DFT results

| formula | symmetry | functional | remark | formation energy [eV atom⁻¹] |
|---|---|---|---|---|
| GaAlIn2Te4 | Cm | LDA | - | -0.27 |
| Cu2LiPSe4 | I-42m | PBEsol | - | -0.35 |
| CrV3Ta2 | R-3m | LDA | doubtful: it includes the strain energy of another functional's geometry | -0.13 |
| Ag3Sc2 | I4/mmm | MS2 | doubtful: it includes the strain energy of another functional's geometry | -0.30 |